First-principles data

When triclinic CaGe2O5 ((100) in-plane biaxial strain of +2%, no out-of-plane cell relaxation) is calculated with HSE06+BSE, the n at 589 nm including e–h interaction is 1.915.

When Co2Zn2Ge (P-3m1) is calculated with LDA, the lowest zone-center optical phonon frequency (negative if imaginary) is 120.9 cm-1.

We ran PET-OMat-S+D3(BJ) (machine-learned potential) on BrCl (Cm) and found that its highest zone-center phonon frequency of the computed cell is 333.9 cm-1.

When Ta2WNbC4 (Cmmm) is calculated with OFR2, the average DOS within approximately ±0.2 eV of the Fermi level is 0.348 states/eV per atom.

We ran HISS on Ra2MgF6 (I4/mmm) and found that its theoretical minimum direct energy gap is 9.649 eV.

When TiNb2C2 (Immm) is calculated with r²SCAN (remark: without LO-TO splitting), the top zone-centre optical mode is 641 cm-1.

When NaBTiO4 (I-4) is calculated with EV93, the electron effective mass m* is 4.97 m0.

When PdAuNiSn2 (P3m1) (biaxially strained by +0.5% in the (10-10) plane) is calculated with r²SCAN, the average DOS within approximately ±0.2 eV of the Fermi level is 0.372 states/eV per atom, the energy relative to the unstrained structure is 0.260 meV atom⁻¹ and the average of the two in-plane principal stresses (tension taken as positive) is 0.557 GPa.

We ran r²SCAN on W2Zr2S7Se (P3m1) (cell parameters taken from W2Mo2S7Se) and found that its average DOS within approximately ±0.4 eV of the Fermi level is 0.304 states/eV per atom.

When GaBP2 (R3m) (biaxially strained by +2% in the (0001) plane) is calculated with PET-OMAD-S+D3(BJ) (machine-learned potential), the energy relative to the unstrained structure is 8.755 meV atom⁻¹ and the average of the two in-plane principal stresses (tension taken as positive) is 4.405 GPa.

We ran PBEsol on Lu2YBiO6 (R3) and found that its modulus of rigidity (Hill average) is 58.77 GPa, its modulus of elasticity (Hill average) is 154.5 GPa, its second-order elastic constant C11 is 250.8 GPa, its second-order elastic constant C12 is 132.8 GPa and its second-order elastic constant C13 is 92.77 GPa.

We ran PBEsol+DMFT on TiNiSb (P4/nmm) and found that its largest long-lived d-shell local moment in the paramagnetic state is 0.220 Bohr magnetons, its largest instantaneous d-shell magnetic moment is 1.682 Bohr magnetons and its quasiparticle mass enhancement is 1.281.